First-principles data

| Formula | Space group | Case | Theory | Remark | Result |
|---|---|---|---|---|---|
| WBeB | Cmcm | - | r2SCAN meta-GGA | - | shear modulus 138 GPa; Young's modulus 347 GPa |
| Ag₃InHfO₅ | P3̄1m | - | r2SCAN meta-GGA | - | calculated band gap 0.99 eV |
| AsF₅ | R32 | (101̄1) surface plane | r²SCAN+rVV10 | - | surface energy 0.09 J/m2 |
| Ti₂FeRh₂Sn₂ | P4̄m2 | double counting: fixed, bands: r2scan, kelvin: 600 | r²SCAN+DMFT at 600 K with a fixed double counting | - | magnetic ions' share of the states at the poorer edge of the gap by DMFT, taken as 0 if there is no gap or a wide band sets it 0.00 % |
| AlHfBO₅ | P4/nmm | - | r2SCAN meta-GGA | - | density 5.22 g/cm³; energy above competing phases 249 meV/atom; cohesive energy 6.82 eV/atom |
| (N₃S₄)(NO₃) | P2₁/c | - | HSE06+D3 | - | energy of formation 0.22 eV/atom |
| NiAl₃O₄(OH)₄ | P1̄ | - | r2SCAN meta-GGA | - | energy of formation -2.13 eV/atom |
| ZrTa5C2 | P21/m | - | r2SCAN meta-GGA | - | density 13.66 g/cm³; energy above competing phases 47 meV/atom; cohesive energy 8.08 eV/atom; states at Fermi level 0.43 per eV per atom |
| Co3In4Ga3 | Im-3m | - | r2SCAN meta-GGA | - | volume 17.9 Å³/atom |
| MnO₃ | R3̄c | double counting: fixed, bands: pbesol, kelvin: 600 | PBEsol+DMFT at 600 K with a fixed double counting | - | magnetic ions' share of the states at the poorer edge of the gap by DMFT, taken as 0 if there is no gap or a wide band sets it 0.00 %; mean lasting moment of the Mn atoms by DMFT 1.03 μB |
| BaMo₂O₆ | C2/m | - | r2SCAN meta-GGA | - | volume 13.7 Å³/atom |
| VGe | P213 | - | r2SCAN meta-GGA | - | volume 14.2 Å³/atom |
| Cu₂ZnNiO₅ | P2/m | - | r²SCAN+U | - | energy above competing phases 28 meV/atom; states at Fermi level 0.07 per eV per atom |
| K₂NiO₃ | C2/c | - | r2SCAN meta-GGA | - | centre of the filled O p states -2.52 eV |
| AlVO₂(BO₃) | P2₁/c | - | r²SCAN+U | the magnetic order is undecided | net moment 0.00 μB/atom |
| Ta4Nb2O15 | C2/m | - | r2SCAN meta-GGA | - | energy of formation -3.01 eV/atom |